r2SCAN predicts that LiLa(CN2)2 (P21/m) has an atomic volume of 12.5 Å3/atom. PBE predicts that spinel ZnCr2S4 (No. 227) has a formation enthalpy of -0.78 eV per atom. PBE predicts that Th2O(AsO4)2 (C2/m) has a magnetic moment per atom of 0.00 μB per atom. r2SCAN predicts that Ca2 O6 Ru1 Y1 (No. 4) has a crystal density of 4.81 g cm⁻³, an energy relative to competing phases of 9 meV atom⁻¹ and an atomization energy per atom of 5.89 eV per atom.